| Compound | Space group | System | Theory | Remark | Result |
|---|---|---|---|---|---|
| W | Im-3m, no. 229 | substitutional Ar (W site) at the mixed-character 1/2⟨111⟩ dislocation with 71° between line and Burgers vector, dislocation with b = 1/2⟨111⟩ lying along ⟨111⟩ in the (110) slip plane, defect–image distance 8.2 Å along the line | DFT-PBEsol | - | d_NN(Ar) at the dislocation core 2.51 Å; Löwdin Q(Ar), core site 0.39 e; distance r from the core center, most stable site 2.1 Å; percentage excess in Voronoi volume at its preferred site in the pristine core 13.0 % |
| O vacancy with 2 H atoms added near the interface between orthorhombic Hf0.5Zr0.5O2(100) and amorphous SiO2 | - | in o-Hf0.5Zr0.5O2, 3.0 Å away from interface 1 | DFT-HSE06 | one site in one model; not checked against measurements | energy required to remove 2 H as free atoms, with the charge staying at +1 3.67 eV; energy required to remove 2 H as free atoms, with the charge staying at 0 5.45 eV; energy required to remove 2 H as free atoms, with the charge staying at -1 5.41 eV; energy required to remove 2 H as free atoms, with the charge staying at -2 5.33 eV; binding energy (positive if bound) relative to 2 free H atoms (Fermi level at the CBM of orthorhombic Hf0.5Zr0.5O2) 5.33 eV |
| gaseous CrI2 | - | name: chromium diiodide | binary-encounter-Bethe (BEB) theory on G0W0 levels//ωB97X-D3(BJ) | not checked against measurements | 10 eV total electron ionisation (EI) cross-section 0.0736 Å²; 12 eV total electron ionisation (EI) cross-section 1.80 Å²; 15 eV total electron ionisation (EI) cross-section 4.69 Å²; 20 eV total electron ionisation (EI) cross-section 8.20 Å²; 30 eV total electron ionisation (EI) cross-section 12.2 Å²; 50 eV total electron ionisation (EI) cross-section 14.5 Å² |
| α-cristobalite SiO2(101) with a single-silanol density of 4.9 nm⁻² | - | reaction O-AlMe2* + Me2NNH2 → O-AlMe(NHNMe2)* + CH4 (co-reactant's ligand exchange; following O-H* + AlMe3 → O-AlMe2* + CH4; the grafted Al is bonded to one O and one OH of the surface), A_cell = 1.63 nm² | HSE06-D3(BJ)//r²SCAN+rVV10 | not checked against measurements | reaction energy from separated reactants to separated products at the most favorable site found -1.35 eV; energy of reaction with all products still adsorbed, relative to the isolated reactants -0.96 eV |
| B on Si's site near the interface of HfO2/SiO2 on Si0.75Ge0.25(001) strained to Si | - | 0.0 Å into the Si0.75Ge0.25 from interface 1, the upper (001) face of Si0.75Ge0.25 against SiO2 | HISS | one site in one model; the same calculation in HSE06 missed its lab check | E_t − E_v (0/-1), Si0.75Ge0.25 0.60 eV |
| Cl diffusion along the Σ27 (115)[1-10] symmetric tilt grain boundary in fcc Cu | - | - | DFT-PBEsol | the same calculation in r2SCAN missed its lab check | energy change on segregation from the lowest-energy site in bulk Cu (negative if energetically favourable) -0.43 eV |
| amorphous oxide with a metal composition of In:Ga:Zn = 3:1:1 | - | Ga atom (bonded to 4 O; 3.12 Å from the defect) at interstitial H (charge +1; as a hydroxyl; nearest metals Zn at 2.3 Å, In at 2.6 Å, In at 2.6 Å, In at 2.6 Å and In at 3.0 Å) | HSE06 on r²SCAN geometries | such values missed their lab check; a learned potential made the glass; the structure isn't a minimum in HSE06; includes a lasting rearrangement of the glass | C_Q (e²qQ/h) of ⁷¹Ga -14.5 MHz |
| Zr diffusion along the coincidence-site-lattice interface between Ir(111) and O-terminated α-quartz SiO2(0001) | - | surface cell ratio 13:4, misorientation 13.9°, ε1 = -0.4% and ε2 = -0.4% in SiO2 | DFT-PBEsol | the same calculation in r2SCAN missed its lab check; an idealized interface | E_m of the Zr–vacancy complex on Ir sites, ∥ [-101] 3.37 eV; E_m of the Zr–vacancy complex on Ir sites, ∥ [1-21] 3.37 eV |